crystal, space group, system, method, remark, typical nearest-neighbor distance d(Re–Re) [Å], typical d_NN(Re→Al) [Å], typical nearest-neighbor distance d(Al–Al) [Å]
orthorhombic Al6Re, Cmcm, "randomly placed Al atoms on Re sites, 43% of Re sites, equivalent to 6.1 per 100 total lattice sites", GGA-PBEsol, the perfect host distorts too, 4.56, 2.55, 2.67